Computed values

At the r²SCAN+rVV10//rev-vdW-DF2 level, the reaction Cu(iPr-amd)* → Cu(CH3CH(CH3)NC(CH2)NCH(CH3)CH3)* + H* on Al/Cu-terminated η2-CuAl(001) (axes b < c < a) (iPr-amd: N,N'-diisopropylacetamidinate) (remark: the same calculation in rev-vdW-DF2 missed its lab check) shows an E_a from the adsorbed reactant of 1.24 eV and an E_TS − E(gas-phase reactant) of -3.51 eV. At the rev-vdW-DF2 level, OH(a) → H(a) + O(a) on the Rh(211) surface predosed with carbon to a coverage of 7.5 atoms/nm² (surface cell area 1.07 nm²) (remark: this method missed its lab check on clean surfaces' barriers; the surface itself rearranges; the search may have missed a lower arrangement of the layer; may include a further rebuilding of the surface) shows an E_a from the adsorbed reactant of 1.21 eV, an activation energy of the reverse reaction from the separately adsorbed products of 1.12 eV and a TS energy shift, covered minus clean surface, gas-referenced of 0.65 eV. At the optB88-vdW//rev-vdW-DF2 level, loss of the acetylacetonate ligand from Al(acac)(CH3)2* giving Al(CH3)2* + acac* on Cu(111) (acac: acetylacetonate) (remark: the same calculation in rev-vdW-DF2 missed its lab check; DFT didn't follow the whole path; the top lies below the separated reactants or products) shows an E_a from the adsorbed reactant of 1.56 eV and an E_TS − E(gas-phase reactant) of 0.66 eV. At the RPBE//rev-vdW-DF2 level, SiH(CH3)3* dissociation to SiH(CH3)2* + CH3* on Ir(111) with 3.1 acac/nm² preadsorbed (1.61 nm² cell, acac: acetylacetonate) (remark: the layer has a lower arrangement that the search missed; the layer rearranges into a lower form than its reference; the search may have missed a lower arrangement of the layer; the barrier may be too low, as DFT didn't follow the whole path; the reactant is unbound in this method, so this means little) shows an E_a from the adsorbed reactant of 3.51 eV. At the rev-vdW-DF2 level, the elementary step AlCl3* → AlCl2* + Cl* on the Al/Cu-terminated θ-CuAl2(101) surface (remark: this method missed its lab check) shows an E_a from the adsorbed reactant of 0.07 eV and an E_TS − E(gas-phase reactant) of -1.49 eV. At the rev-vdW-DF2 level, the reaction (CH3)2NNH2* → N(CH3)2* + NH2* on Ru(0001) precovered with 1.3 dmbd per nm² (1.59 nm² cell, dmbd: 2,3-dimethylbutadiene) (remark: this method missed its lab check on clean surfaces' barriers) shows an E_a from the adsorbed reactant of 0.32 eV. At the optB88-vdW//rev-vdW-DF2 level, the reaction CH3C(CH)OH* → CH3C(CH)O* + H* on Al-terminated NiAl(100) (remark: the same calculation in rev-vdW-DF2 missed its lab check) shows an E_a from the adsorbed reactant of 0.23 eV. At the rev-vdW-DF2 level, the reaction Mo(PF3)6* → Mo(PF3)5* + PF3* on Si-terminated tetragonal MoSi2(112) precovered with 3.6 I per nm² (1.65 nm² cell) (remark: this method missed its lab check on clean surfaces' barriers; the surface itself rearranges; only an estimate, as no saddle converged) shows an E_a from the adsorbed reactant of 2.96 eV, an E_TS − E(gas-phase reactant) of 2.35 eV and a TS energy shift, covered minus clean surface, gas-referenced of 1.52 eV. At the RPBE//rev-vdW-DF2 level, the reaction HCOOH* → CHOH* + O* on Mo(321) precovered with 3.6 N(CH3)2 per nm² (1.11 nm² cell) shows an E_a from the adsorbed reactant of 0.40 eV and a TS energy shift, covered minus clean surface, gas-referenced of 0.46 eV. At the optB88-vdW//rev-vdW-DF2 level, the elementary step SiH3I* → SiH3* + I* at the Co/Si-terminated (110) surface of CoSi2 (remark: the same calculation in rev-vdW-DF2 missed its lab check; it probably has a faster way to split) shows an E_a from the adsorbed reactant of 0.08 eV and an E_TS − E(gas-phase reactant) of -1.28 eV. According to rev-vdW-DF2, the reaction EtCpH* → (EtCp)* + H* on Si-terminated NiSi2(111) precovered with 13.0 Si per nm² (1.15 nm² cell, EtCpH: 1-ethylcyclopentadiene) (remark: this method missed its lab check on clean surfaces' barriers; the surface itself rearranges; the barrier may be too high, as the path starts above the reactants' lowest state) has an E_a from the adsorbed reactant of 1.44 eV. According to RPBE//rev-vdW-DF2, the reaction Ni(NO)* → Ni* + NO* on Al-terminated Ni2Al3(10-11) (remark: a ligand is bound by another atom than usual) has an E_a from the adsorbed reactant of 0.30 eV.